At the PBEsol on HSE06 geometries level, a F-for-O substitution (F_O) in θ-alumina (charge 0, spin 1/2, on the O site with 3 Al at a mean 1.79 Å, about Cs symmetry, nucleus: Al with 6 O at 1.84 to 2.01 Å, 3.23 Å from the atom with the most spin, mean of 2 alike) (remark: this charge is never the stable one; the sign means little, as η is near 1) shows a ²⁷Al quadrupolar coupling constant of 2.95 MHz.

At the hybrid DFT (HSE06) level, a C-for-N substitution (C_N) in AlN (aluminum nitride) (charge 0, spin 1/2, about Cs symmetry, nucleus: Al with 3 N at 1.89 Å and 1 C at 1.93 Å, 1.93 Å from the atom with the most spin) shows a ²⁷Al quadrupolar coupling constant of -5.05 MHz, an asymmetry of the EFG tensor of 0.25, a spin-up minus spin-down electron count in the atom's Voronoi cell of 0.004 electrons, a s contribution to the site's PAW-sphere spin magnetisation of -0.003 electrons, an atomic p spin population ρ_p (PAW sphere) of -0.004 electrons and an atomic d spin population ρ_d (PAW sphere) of 0.004 electrons.